Simulation summary

Compound & Symmetry & System & Method & Conduction-band effective mass [mₑ] \\
\hline
hexagonal ordered Ge0.5Si0.5C & P-6m2, No. 187 & -2% strain applied along the [1-100] axis & LDA & 0.37 \\
tetragonal ordered Mg0.5Hg0.5S & P-4m2, No. 115 & - & LDA & 0.15 \\